| Formula | Space group | System | Method | Cleavage energy [J/m²] |
|---|---|---|---|---|
| HfVS4 | C2/m | sheet, 2 layers | PBE+D3(BJ) | 0.50 |
| InGa5Te6 | Cm | sheet, 2 layers | SevenNet-0+D3(BJ) (machine-learned potential) | 0.32 |
| ordered MoS1.5Se0.5 | P2_1/m | 2D sheet, 1L nanosheet | optB88-vdW | 0.43 |
| ordered InTe0.5Se0.5 | Cm | 2D sheet, 2L | PBE+D3(BJ) | 0.32 |
| WMoO6 | Amm2 | sheet, 1 layer | rev-vdW-DF2 | 0.29 |
| GaNbS2Se2 | Pm | sheet, 2 layers | PBE+D3(BJ) | 0.43 |
| PtSTe | P3m1 | 2D sheet, 2L | PBE+D3(BJ) | 1.06 |
| SnO (tin(II) oxide) | Pmn2_1 | 2D sheet, 3L | PET-OMat-S+D3(BJ) (machine-learned potential) | 0.42 |